Computed values

hydroxylated α-cristobalite SiO2(101) with 4.9 single silanols per nm², reaction O-H* + Fe(iPr-amd)2 → O-Fe(iPr-amd)* + HiPr-amd (first ligand exchange; iPr-amd = N,N'-diisopropylacetamidinato), 1.63 nm² cell | ωB97M-V//r2SCAN+rVV10 (remark: not checked against measurements) | E_ads before reaction (negative = bound) -1.40 eV | E_rxn (separated products vs. separated reactants) -0.66 eV | reaction energy at the most stable site found, from separated reactants to separated products -0.84 eV | reaction energy from separated reactants to adsorbed products, before desorption -2.19 eV | desorption energy E_des (gaseous product) 1.53 eV
2×1-reconstructed Ge(001), otherwise Cl-terminated, reaction SiHCl3(g) → SiCl3* + H* (dissociative adsorption) at the two atoms of one dimer (bare Ge and bare Ge), 2.56 nm² cell | rev-vdW-DF2//r2SCAN+rVV10 (remark: not checked against measurements) | E_ads before reaction (negative = bound) -0.63 eV | energy change on going from the separated reactants to the product -1.16 eV